Q: What does HSE06 hybrid DFT give for the (100) surface of Ni5Zn2As (I4/mmm) (9.0 Å film)?
A: The calculated VBM–CBM gap is 0.00 eV.

Task: estimate the HSE12s result for the (110) surface of tetragonal RuCu2Al3 (P4/mmm, no. 123) (12.8 Å film).
Answer: calculated VBM–CBM gap 0.00 eV

Task: estimate the HSE06 hybrid DFT result for tetragonal La2Ni2O5 (P4_2/m, no. 84).
Answer: calculated VBM–CBM gap 3.34 eV

Q: What does GAM give for monoclinic NaHf3O6 (Cm, no. 8)?
A: The calculated VBM–CBM gap is 0.00 eV.